DFT results

face-centered cubic Ir, migration of the C interstitial, path: the lowest for long-range travel by r2SCAN (remark: the same calculation in PBEsol missed its lab check) => lowest eigenvalue of the saddle-point elastic dipole tensor relative to the orientation-averaged ground state (positive for lattice expansion) -7.0 eV, middle eigenvalue of ΔP = P_saddle − ⟨P_ground state⟩, with ⟨ ⟩ the average over orientations (positive for lattice expansion) 13.1 eV, highest principal value of the activation elastic dipole tensor (saddle point minus orientation-averaged ground state, positive for expansion) 13.1 eV